First-principles data

At the r2SCAN level, a Ga atom (bonded to 4 O; 2.69 Å from the defect) at interstitial H (charge -1; as H on metal; nearest metals Ga at 1.5 Å, Ga at 2.5 Å, Ga at 2.7 Å, In at 2.9 Å and In at 3.2 Å) in In-Ga-Zn oxide (amorphous, 2:3:1 metal atomic ratio) (remark: not checked against measurements; a learned potential made the glass; usually not the lowest form at this charge; without the cell's charged background, about 0.2 eV higher per unit of positive charge; with the core hole its sign may differ) shows an initial-state Ga 1s binding-energy shift (relative to its element's mean in the defect-free film) of 0.13 eV and an initial-state Ga 1s binding-energy shift (relative to the same atom without the defect) of -0.10 eV.
At the r2SCAN level, a Ga atom (bonded to 5 O; 3.63 Å from the defect) at an O vacancy holding two H (charge +2; as one H on metal and a hydroxyl; the missing O was bonded to 3 In and 1 Zn; nearest metals In at 2.1 Å, In at 2.1 Å, Zn at 2.5 Å, In at 2.6 Å and Zn at 3.2 Å) in amorphous In-Ga-Zn oxide (In:Ga:Zn = 2:1:3) (remark: not checked against measurements; a learned potential made the glass; without the cell's charged background, about 0.2 eV higher per unit of positive charge; with the core hole its sign may differ) shows an initial-state Ga 1s binding-energy shift (relative to its element's mean in the defect-free film) of 0.10 eV and an initial-state Ga 1s binding-energy shift (relative to the same atom without the defect) of 0.21 eV.
At the r2SCAN level, a Ga atom (with a share of the trapped electrons; neighbours O at 1.85, 1.86 and 1.89 Å; nearest metal In at 2.53 Å; 3.61 Å from the defect) at interstitial H (charge -1; as a hydroxyl; nearest metals Ga at 2.5 Å, Ga at 2.7 Å, In at 2.7 Å, In at 2.7 Å and Zn at 2.8 Å) in In-Ga-Zn oxide (amorphous, 1:4:1 metal atomic ratio) (remark: not checked against measurements; a learned potential made the glass; metals trap two of the electrons, and in HSE06 such forms are almost never as stable as charge +1; includes a lasting rearrangement of the glass; without the cell's charged background, about 0.2 eV higher per unit of positive charge; with the core hole its sign may differ) shows an initial-state Ga 1s binding-energy shift (relative to its element's mean in the defect-free film) of 0.14 eV and an initial-state Ga 1s binding-energy shift (relative to the same atom without the defect) of 0.01 eV.
According to r2SCAN, a Ga atom (bonded to 4 O; 3.85 Å from the defect) at an O vacancy (charge +2; the missing O was bonded to 1 Ga and 2 Zn; nearest metals Zn at 2.3 Å, Zn at 2.4 Å, Ga at 2.5 Å, Zn at 2.9 Å and Ga at 3.0 Å) in In-Ga-Zn oxide (amorphous, 1:3:6 metal atomic ratio) (remark: not checked against measurements; a learned potential made the glass; without the cell's charged background, about 0.2 eV higher per unit of positive charge; with the core hole its sign may differ) has an initial-state Ga 1s binding-energy shift (relative to its element's mean in the defect-free film) of 0.06 eV and an initial-state Ga 1s binding-energy shift (relative to the same atom without the defect) of 0.02 eV.
According to r2SCAN, a Ga atom (neighbours O at 1.84, 1.92, 2.00 and 2.02 Å; H at 1.75 Å; nearest metal In at 3.04 Å; 1.75 Å from the defect) at an O vacancy holding one H (charge +1; as H on metal; the missing O was bonded to 2 In and 1 Ga; nearest metals Ga at 1.8 Å, In at 2.2 Å, In at 2.3 Å, In at 3.6 Å and Ga at 3.7 Å) in In-Ga-Zn oxide (amorphous, 3:2:1 metal atomic ratio) (remark: not checked against measurements; a learned potential made the glass; without the cell's charged background, about 0.2 eV higher per unit of positive charge; with the core hole its sign may differ) has an initial-state Ga 1s binding-energy shift (relative to its element's mean in the defect-free film) of 0.17 eV and an initial-state Ga 1s binding-energy shift (relative to the same atom without the defect) of 0.60 eV.
According to r2SCAN, a Ga atom (bonded to 4 O; 3.32 Å from the defect) at an O vacancy holding one H (charge -1; as H on metal; the missing O was bonded to 2 Ga and 1 Zn; nearest metals Ga at 1.6 Å, Zn at 2.0 Å, Ga at 2.9 Å, Zn at 3.0 Å and Zn at 3.3 Å) in amorphous Ga-Zn oxide (Ga:Zn = 1:5) (remark: not checked against measurements; a learned potential made the glass; metals trap two of the electrons, and in HSE06 such forms are almost never as stable as charge +1; without the cell's charged background, about 0.2 eV higher per unit of positive charge; with the core hole its sign may differ) has an initial-state Ga 1s binding-energy shift (relative to its element's mean in the defect-free film) of 0.14 eV and an initial-state Ga 1s binding-energy shift (relative to the same atom without the defect) of 0.11 eV.
At the r2SCAN level, a Ga atom (bonded to 4 O; 3.82 Å from the defect) at an O vacancy (charge 0; the missing O was bonded to 2 In and 1 Ga; nearest metals Ga at 1.6 Å, In at 1.8 Å, In at 2.5 Å, In at 3.3 Å and In at 3.5 Å) in amorphous In-Ga-Zn oxide (In:Ga:Zn = 4:1:1) (remark: not checked against measurements; a learned potential made the glass; with the core hole its sign may differ) shows an initial-state Ga 1s binding-energy shift (relative to its element's mean in the defect-free film) of -0.31 eV and an initial-state Ga 1s binding-energy shift (relative to the same atom without the defect) of 0.06 eV.
According to r2SCAN, a Ga atom (bonded to 4 O; 3.37 Å from the defect) at interstitial H (charge -1; as H on metal; nearest metals Ga at 1.6 Å, In at 2.5 Å, In at 2.8 Å, In at 3.0 Å and Ga at 3.2 Å) in amorphous In-Ga oxide (In:Ga = 2:1) (remark: not checked against measurements; a learned potential made the glass; usually not the lowest form at this charge; without the cell's charged background, about 0.2 eV higher per unit of positive charge; with the core hole its sign may differ) has an initial-state Ga 1s binding-energy shift (relative to its element's mean in the defect-free film) of 0.07 eV and an initial-state Ga 1s binding-energy shift (relative to the same atom without the defect) of 0.03 eV.
According to r2SCAN, a Ga atom (neighbours O at 1.83, 1.84, 1.85 and 1.88 Å; nearest metal Zn at 3.09 Å; 2.07 Å from the defect) at an O vacancy (charge +2; the missing O was bonded to 3 Ga; nearest metals Ga at 2.1 Å, Ga at 2.1 Å, Ga at 2.6 Å, Ga at 2.8 Å and Zn at 2.9 Å) in amorphous Ga-Zn oxide (Ga:Zn = 2:1) (remark: not checked against measurements; a learned potential made the glass; without the cell's charged background, about 0.2 eV higher per unit of positive charge; with the core hole its sign may differ) has an initial-state Ga 1s binding-energy shift (relative to its element's mean in the defect-free film) of 0.52 eV and an initial-state Ga 1s binding-energy shift (relative to the same atom without the defect) of 0.68 eV.
At the r2SCAN level, a Ga atom (bonded to 4 O; 3.75 Å from the defect) at an O vacancy with one H 3.2 Å away (charge -1; as H on metal; the missing O was bonded to 3 Ga; the metals nearest to the vacant site are Ga at 1.6 Å, In at 1.8 Å, Ga at 2.1 Å, Ga at 3.1 Å and Ga at 3.4 Å) in a-In-Ga-O (cation ratio In:Ga = 1:5) (remark: not checked against measurements; a learned potential made the glass; metals trap two of the electrons, and in HSE06 such forms are almost never as stable as charge +1; without the cell's charged background, about 0.2 eV higher per unit of positive charge; with the core hole its sign may differ) shows an initial-state Ga 1s binding-energy shift (relative to its element's mean in the defect-free film) of -0.30 eV and an initial-state Ga 1s binding-energy shift (relative to the same atom without the defect) of -0.10 eV.
According to r2SCAN, a Ga atom (bonded to 5 O; 2.83 Å from the defect) at an O vacancy holding one H (charge -1; as H on metal; the missing O was bonded to 3 In and 1 Zn; nearest metals Zn at 1.7 Å, In at 1.9 Å, In at 2.0 Å, In at 2.4 Å and Ga at 3.7 Å) in In-Ga-Zn oxide (amorphous, 2:1:1 metal atomic ratio) (remark: not checked against measurements; a learned potential made the glass; it may ionize in a larger cell; metals trap two of the electrons, and in HSE06 such forms are almost never as stable as charge +1; without the cell's charged background, about 0.2 eV higher per unit of positive charge; with the core hole its sign may differ) has an initial-state Ga 1s binding-energy shift (relative to its element's mean in the defect-free film) of 0.17 eV and an initial-state Ga 1s binding-energy shift (relative to the same atom without the defect) of -0.05 eV.
At the r2SCAN level, a Ga atom (bonded to 4 O; 2.81 Å from the defect) at an O vacancy holding one H (charge +1; as H on metal; the missing O was bonded to 3 Ga; nearest metals Ga at 1.9 Å, Ga at 2.0 Å, Ga at 2.4 Å, Ga at 2.8 Å and Ga at 3.6 Å) in amorphous Ga2O3 (remark: not checked against measurements; a learned potential made the glass; without the cell's charged background, about 0.2 eV higher per unit of positive charge; with the core hole its sign may differ) shows an initial-state Ga 1s binding-energy shift (relative to its element's mean in the defect-free film) of 0.62 eV and an initial-state Ga 1s binding-energy shift (relative to the same atom without the defect) of 0.17 eV.
According to r2SCAN, a Ga atom (bonded to 4 O; 3.12 Å from the defect) at an O vacancy holding one H (charge +1; as H on metal; the missing O was bonded to 3 Ga; nearest metals Ga at 1.8 Å, Ga at 2.3 Å, Ga at 3.1 Å, Zn at 3.1 Å and Ga at 3.5 Å) in a-Ga-Zn-O (cation ratio Ga:Zn = 5:1) (remark: not checked against measurements; a learned potential made the glass; without the cell's charged background, about 0.2 eV higher per unit of positive charge; with the core hole its sign may differ) has an initial-state Ga 1s binding-energy shift (relative to its element's mean in the defect-free film) of 0.46 eV and an initial-state Ga 1s binding-energy shift (relative to the same atom without the defect) of 0.45 eV.
According to r2SCAN, a Ga atom (bonded to 4 O; 3.40 Å from the defect) at an O vacancy (charge 0; the missing O was bonded to 2 In and 2 Zn; nearest metals Zn at 1.8 Å, In at 1.9 Å, Zn at 2.1 Å, In at 2.4 Å and Ga at 3.4 Å) in In-Ga-Zn oxide (amorphous, 4:2:3 metal atomic ratio) (remark: not checked against measurements; a learned potential made the glass; with the core hole its sign may differ) has an initial-state Ga 1s binding-energy shift (relative to its element's mean in the defect-free film) of -0.06 eV and an initial-state Ga 1s binding-energy shift (relative to the same atom without the defect) of -0.02 eV.
At the r2SCAN level, a Ga atom (bonded to 4 O; 3.66 Å from the defect) at interstitial H (charge -1; as H on metal; nearest metals Zn at 1.6 Å, Zn at 1.6 Å, Ga at 2.7 Å, Ga at 3.0 Å and Ga at 3.4 Å) in amorphous Ga-Zn oxide (Ga:Zn = 1:1) (remark: not checked against measurements; a learned potential made the glass; usually not the lowest form at this charge; includes a lasting rearrangement of the glass; without the cell's charged background, about 0.2 eV higher per unit of positive charge; with the core hole its sign may differ) shows an initial-state Ga 1s binding-energy shift (relative to its element's mean in the defect-free film) of -0.35 eV and an initial-state Ga 1s binding-energy shift (relative to the same atom without the defect) of -0.17 eV.
According to r2SCAN, a Ga atom (bonded to 4 O; to 5 O without the defect; 3.20 Å from the defect) at interstitial H (charge -1; as a hydroxyl; nearest metals In at 2.6 Å, In at 2.6 Å, Ga at 2.7 Å, Ga at 2.8 Å and Ga at 3.0 Å) in In-Ga-Zn oxide (amorphous, 1:2:1 metal atomic ratio) (remark: not checked against measurements; a learned potential made the glass; metals trap two of the electrons, and in HSE06 such forms are almost never as stable as charge +1; includes a lasting rearrangement of the glass; without the cell's charged background, about 0.2 eV higher per unit of positive charge; with the core hole its sign may differ) has an initial-state Ga 1s binding-energy shift (relative to its element's mean in the defect-free film) of 0.17 eV and an initial-state Ga 1s binding-energy shift (relative to the same atom without the defect) of 0.51 eV.
At the r2SCAN level, a Ga atom (bonded to 5 O; to 4 O without the defect; 2.76 Å from the defect) at interstitial H (charge -1; as a hydroxyl; nearest metals Zn at 2.3 Å, In at 2.6 Å, Ga at 2.8 Å, In at 2.9 Å and Zn at 3.0 Å) in In-Ga-Zn oxide (amorphous, 5:1:3 metal atomic ratio) (remark: not checked against measurements; a learned potential made the glass; it may ionize in a larger cell; metals trap two of the electrons, and in HSE06 such forms are almost never as stable as charge +1; without the cell's charged background, about 0.2 eV higher per unit of positive charge; with the core hole its sign may differ) shows an initial-state Ga 1s binding-energy shift (relative to its element's mean in the defect-free film) of -0.29 eV and an initial-state Ga 1s binding-energy shift (relative to the same atom without the defect) of -0.40 eV.
According to r2SCAN, a Ga atom (bonded to 4 O; 2.88 Å from the defect) at interstitial H (charge -1; as a hydroxyl; nearest metals In at 2.4 Å, In at 2.6 Å, Zn at 2.6 Å, Zn at 2.8 Å and Ga at 2.9 Å) in amorphous InGaZnO4 quenched at 270 K/ps (remark: not checked against measurements; a learned potential made the glass; it may ionize in a larger cell; metals trap two of the electrons, and in HSE06 such forms are almost never as stable as charge +1; includes a lasting rearrangement of the glass; without the cell's charged background, about 0.2 eV higher per unit of positive charge; with the core hole its sign may differ) has an initial-state Ga 1s binding-energy shift (relative to its element's mean in the defect-free film) of -0.08 eV and an initial-state Ga 1s binding-energy shift (relative to the same atom without the defect) of 0.10 eV.
According to r2SCAN, a Ga atom (bonded to 4 O; 2.67 Å from the defect) at interstitial H (charge +1; as a hydroxyl; nearest metals Ga at 2.3 Å, Ga at 2.4 Å, Ga at 2.7 Å, Ga at 2.8 Å and In at 2.9 Å) in a-In-Ga-O (cation ratio In:Ga = 1:1) (remark: not checked against measurements; a learned potential made the glass; without the cell's charged background, about 0.2 eV higher per unit of positive charge; with the core hole its sign may differ) has an initial-state Ga 1s binding-energy shift (relative to its element's mean in the defect-free film) of 0.19 eV and an initial-state Ga 1s binding-energy shift (relative to the same atom without the defect) of 0.27 eV.
At the r2SCAN level, a Ga atom (bonded to 4 O; to 5 O without the defect; 3.92 Å from the defect) at interstitial H (charge -1; as a hydroxyl; nearest metals Ga at 2.4 Å, In at 2.6 Å, In at 2.7 Å, In at 2.8 Å and In at 2.9 Å) in a-In-Ga-O (cation ratio In:Ga = 3:1) (remark: not checked against measurements; a learned potential made the glass; metals trap two of the electrons, and in HSE06 such forms are almost never as stable as charge +1; includes a lasting rearrangement of the glass; without the cell's charged background, about 0.2 eV higher per unit of positive charge; with the core hole its sign may differ) shows an initial-state Ga 1s binding-energy shift (relative to its element's mean in the defect-free film) of 0.31 eV and an initial-state Ga 1s binding-energy shift (relative to the same atom without the defect) of 0.16 eV.
At the r2SCAN level, a Ga atom (bonded to 4 O; 3.73 Å from the defect) at interstitial H (charge -1; as H on metal; nearest metals Ga at 1.7 Å, In at 1.9 Å, In at 2.3 Å, Zn at 3.2 Å and Ga at 3.5 Å) in In-Ga-Zn oxide (amorphous, 3:1:2 metal atomic ratio) (remark: not checked against measurements; a learned potential made the glass; usually not the lowest form at this charge; without the cell's charged background, about 0.2 eV higher per unit of positive charge; with the core hole its sign may differ) shows an initial-state Ga 1s binding-energy shift (relative to its element's mean in the defect-free film) of 0.07 eV and an initial-state Ga 1s binding-energy shift (relative to the same atom without the defect) of -0.34 eV.
According to r2SCAN, a Ga atom (bonded to 5 O; to 4 O without the defect; 3.44 Å from the defect) at an O vacancy holding one H (charge +1; as H on metal; the missing O was bonded to 4 Zn; nearest metals Zn at 1.9 Å, Zn at 1.9 Å, Zn at 1.9 Å, Zn at 2.2 Å and Ga at 3.4 Å) in In-Ga-Zn oxide (amorphous, 5:1:6 metal atomic ratio) (remark: not checked against measurements; a learned potential made the glass; without the cell's charged background, about 0.2 eV higher per unit of positive charge; with the core hole its sign may differ) has an initial-state Ga 1s binding-energy shift (relative to its element's mean in the defect-free film) of -0.32 eV and an initial-state Ga 1s binding-energy shift (relative to the same atom without the defect) of -0.14 eV.
At the r2SCAN level, a Ga atom (bonded to 4 O; 3.41 Å from the defect) at an O vacancy (charge +2; the missing O was bonded to 1 In, 2 Ga and 1 Zn; nearest metals In at 2.1 Å, Zn at 2.3 Å, Ga at 2.4 Å, Ga at 2.4 Å and In at 2.8 Å) in In-Ga-Zn oxide (amorphous, 1:3:2 metal atomic ratio) (remark: not checked against measurements; a learned potential made the glass; without the cell's charged background, about 0.2 eV higher per unit of positive charge; with the core hole its sign may differ) shows an initial-state Ga 1s binding-energy shift (relative to its element's mean in the defect-free film) of -0.11 eV and an initial-state Ga 1s binding-energy shift (relative to the same atom without the defect) of 0.18 eV.
At the r2SCAN level, a Ga atom (bonded to 5 O; 3.14 Å from the defect) at an O vacancy holding two H (charge 0; as two H on metals; the missing O was bonded to 2 Ga; nearest metals Ga at 1.7 Å, Ga at 1.9 Å, Ga at 2.6 Å, In at 3.4 Å and In at 3.5 Å) in amorphous In-Ga oxide (In:Ga = 1:2) (remark: not checked against measurements; a learned potential made the glass; includes a lasting rearrangement of the glass; with the core hole its sign may differ) shows an initial-state Ga 1s binding-energy shift (relative to its element's mean in the defect-free film) of -0.22 eV and an initial-state Ga 1s binding-energy shift (relative to the same atom without the defect) of -0.15 eV.
According to r2SCAN, a Ga atom (bonded to 4 O; to 5 O without the defect; 2.09 Å from the defect) at an O vacancy (charge +2; the missing O was bonded to 1 In and 2 Ga; nearest metals Ga at 2.1 Å, Ga at 2.2 Å, In at 2.8 Å, In at 3.4 Å and In at 3.5 Å) in In-Ga-Zn oxide (amorphous, 3:1:1 metal atomic ratio) (remark: not checked against measurements; a learned potential made the glass; without the cell's charged background, about 0.2 eV higher per unit of positive charge; with the core hole its sign may differ) has an initial-state Ga 1s binding-energy shift (relative to its element's mean in the defect-free film) of 0.06 eV and an initial-state Ga 1s binding-energy shift (relative to the same atom without the defect) of 0.33 eV.
At the r2SCAN level, a Ga atom (bonded to 4 O; 3.75 Å from the defect) at an O vacancy holding one H (charge +1; as H on metal; the missing O was bonded to 4 Zn; nearest metals Zn at 1.7 Å, Zn at 1.9 Å, Zn at 2.1 Å, Zn at 2.4 Å and Zn at 3.4 Å) in a-Ga-Zn-O (cation ratio Ga:Zn = 1:2) (remark: not checked against measurements; a learned potential made the glass; without the cell's charged background, about 0.2 eV higher per unit of positive charge; with the core hole its sign may differ) shows an initial-state Ga 1s binding-energy shift (relative to its element's mean in the defect-free film) of -0.26 eV and an initial-state Ga 1s binding-energy shift (relative to the same atom without the defect) of -0.22 eV.
According to r2SCAN, a Ga atom (bonded to 4 O; 3.96 Å from the defect) at interstitial H (charge -1; as a hydroxyl; nearest metals Zn at 2.6 Å, Zn at 2.7 Å, In at 2.7 Å, Ga at 3.0 Å and Zn at 3.2 Å) in amorphous In-Ga-Zn oxide (In:Ga:Zn = 2:1:2) (remark: not checked against measurements; a learned potential made the glass; it may ionize in a larger cell; metals trap two of the electrons, and in HSE06 such forms are almost never as stable as charge +1; includes a lasting rearrangement of the glass; without the cell's charged background, about 0.2 eV higher per unit of positive charge; with the core hole its sign may differ) has an initial-state Ga 1s binding-energy shift (relative to its element's mean in the defect-free film) of 0.07 eV and an initial-state Ga 1s binding-energy shift (relative to the same atom without the defect) of -0.01 eV.